Calculations on a Co atom (in C2HCoO2; bonded to H and 2 C, and to 3 Si of the surface) of the adsorbed product of the step Si-H* + CoCp(CO)2 → Si-Co(CO)2* + CpH on Si(100)-(2×1), with one H on each dimer atom (coverage 0.85 per nm²) with HSE06 ΔSCF on r2SCAN+rVV10 geometries (remark: its lab check passed, but had no case like this; its calibration, in a metal, may not carry over; the product may have lower forms; less sure for a transition metal in a compound) yield a core-level Co 2p3/2 binding energy (from the vacuum level of the adsorbate-free surface, calibrated to one measured line) of 784.08 eV.

With PBEsol (partly with r2SCAN force constants) + T-matrix, we obtain for the point defect Hf_Al in wurtzite AlN (charge +1) (remark: not checked against measurements; the defect's scattering is probably a little low; a charged defect's resonance can depend on the cell's size) a lowest resonant phonon-scattering frequency (sharp or broad, from the scattering phase shifts) of 3.0 THz.

With ωB97X-D3(BJ), we obtain for gaseous IrH(C2H4)(CH3)Cp a dipole moment of 2.13 D.

With optB88-vdW//rev-vdW-DF2, we obtain for the reaction Rh(hfac)(CO)2* → Rh(CO)2* + hfac* on Rh(211) precovered with 4.5 Si per nm² (1.78 nm² cell, hfac: hexafluoroacetylacetonate) (remark: the same calculation in rev-vdW-DF2 missed its lab check on clean surfaces' barriers; DFT didn't follow the whole path) an activation barrier from the adsorbed reactant of 0.46 eV and an energy of the transition state relative to the gas-phase reactant of -2.87 eV.

With rev-vdW-DF2, we obtain for the band of the rock of CH3 bonded to C (mixed with the twist of CH2 bonded to C and Ir; the lower in wavenumber of 2 such; 2 modes per cell) at the reacting site before the step Et* + H* → C2H6 (earlier: C2H6 dissociates at a bond to H) on Ir(111) (clean) (1.0 nm² cell) (remark: not checked against measurements) an infrared intensity (per cell, field normal to the surface) of 3.2 km/mol.

With HSE06 at r2SCAN's lattice, we obtain for the N_O-Si_Hf associate in hafnium oxide HfO2 [Pca2_1, #29] (charge +3, at a 3-fold site of O, C1 symmetry, local vibrational mode: the highest of 2) (remark: its lab check passed, but had no case like this) a harmonic wavenumber of 1023 cm-1.

Calculations on gaseous SbH2(OtBu) (name: (tert-butoxo)dihydridoantimony) with G0W0@ωB97X-D3(BJ)//ωB97X-D3(BJ) (remark: not checked against measurements) yield a binding energy of occupied level 2 (counted from the highest, with levels of like energy grouped) of 10.1 eV, a binding energy of occupied level 3 (counted from the highest, with levels of like energy grouped) of 10.6 eV, a binding energy of occupied level 4 (counted from the highest, with levels of like energy grouped) of 12.1 eV, a binding energy of occupied level 5 (counted from the highest, with levels of like energy grouped) of 12.5 eV, a binding energy of occupied level 6 (counted from the highest, with levels of like energy grouped) of 12.6 eV and a binding energy of occupied level 7 (counted from the highest, with levels of like energy grouped) of 13.2 eV.

With r2SCAN+rVV10, we obtain for a supported Pd_6 cluster on bare NiAl(110) (unreacted with the surface) (remark: this method missed its lab check; a larger cell may hold a lower, longer shape) an energy of the heaped or upright form less the flat-lying form of 0.74 eV.

Calculations on the point defect S_O in ordered Hf0.5Zr0.5O2 [Pc, #7] (on the O site with 2 Hf + 1 Zr neighbours at a mean 2.11 Å, net spin 1 μB at charge +3 and 0 μB at charge +2, in a metastable form at charge +2) with DD-r2SCAN (remark: one charge is never the lowest (negative U); the carrier changes its orbital on the way; the host also self-traps holes; from an extrapolated curve; such barriers missed their lab check, and real ones can be far lower) yield a classical capture barrier from the configuration-coordinate curves (hole capture at charge +2) of 0.00 eV.

With ωB97M-V/SMD//B3LYP-D4, we obtain for the aqueous cleavage of the Si-O bond of SiF3-OSn(OH)3 (a cluster model of a silicate of Sn) by HF with H3O⁺ (3 further explicit waters, etchant at 1 mol/L, its parts already together, associative path) (remark: this method missed its lab check; the change with temperature is unreliable; the metal has fewer neighbors than in many solids, so may react far more easily than its film; the metal may hold too few waters; forms with a further bridge, which can be much lower, were left out) a Gibbs energy barrier at 80 °C (largest rise from the reactants or any minimum reached first) of 30.6 kJ/mol and a log10 of the Eyring rate per bond in s⁻¹ (80 °C, 1 mol/L of preassociated etchant) of 8.3.

With DFT-r2SCAN, we obtain for a Zn atom (bonded to 4 O; 3.39 Å from the defect) at an O vacancy holding one H (charge +1; as H on metal; the missing O was bonded to 1 In, 1 Ga and 2 Zn; nearest metals Zn at 1.9 Å, Zn at 2.0 Å, Ga at 2.4 Å, In at 2.4 Å and Zn at 2.9 Å) in a-InGaZnO (In:Ga:Zn = 1:3:6) (remark: such values missed their lab check; a learned potential made the glass; the sign means little, as η is near 1) a quadrupole coupling C_Q of ⁶⁷Zn of 11.9 MHz and a field-gradient asymmetry η of 0.99.

With r2SCAN+rVV10, we obtain for the reaction O-Ta(NMe2)4* + H2 → O-TaH(NMe2)3* + HNMe2 (co-reactant's ligand exchange; following O-H* + Ta(NMe2)5 → O-Ta(NMe2)4* + HNMe2; the grafted Ta is bonded to one O of the surface) on α-cristobalite SiO2(101) with 4.9 single silanols per nm² (1.63 nm² cell) a highest occupied level of the slab (after the step, with any gaseous product gone, relative to vacuum) of -5.24 eV, a lowest unoccupied level of the slab (after the step, with any gaseous product gone, relative to vacuum) of -1.56 eV and a change in the cell's outward dipole (after the step, with any gaseous product gone, from the surface before the step) of 0.27 e Å.